Simulation summary

Formula; Symmetry; System; Method; Remark; Isotropic component of the aluminum-27 hyperfine interaction [MHz]; ²⁷Al anisotropic hyperfine constant b (A∥ = a + 2b) [MHz]
alpha-Al2O3; R-3c; Mg on Al's site next to interstitial H, charge -1, spin 1/2, about C3 symmetry, nucleus: Al with 6 O at 1.83 to 2.02 Å, 3.65 Å from the atom with the most spin, mean of 3 alike; PBEsol on HSE06 geometries; "this charge is never the stable one; the isotropic part lacks core polarization"; 4.60; 0.56
AlN (aluminum nitride); -; Al-site P, charge +1, spin 1/2, about Cs symmetry, nucleus: Al with 4 N at 1.87 to 1.98 Å, 2.86 Å from the atom with the most spin, mean of 2 alike; hybrid DFT (HSE06); "this charge is never the stable one; the isotropic part lacks core polarization"; -8.99; 2.77